First-principles data

Within PBE, cubic Ca<sub>3</sub>F<sub>8</sub>Pb (space group Pm-3m) is found to have a lattice constant a of 5.644 angstrom, a density of 4.428 g/cc and a mean NN distance of 2.426 angstrom.
monoclinic MoS<sub>6</sub>Se<sub>2</sub>W<sub>3</sub> (space group Cm) was studied in PBE+D3(BJ), where its lattice constant a equals 25.17 angstrom, its cell parameter along the b axis equals 3.183 angstrom, its lattice parameter c equals 5.513 angstrom, its density equals 7.689 g/cc, its mean NN distance equals 2.426 angstrom and its lattice parameter β (conventional cell) equals 102.6 °.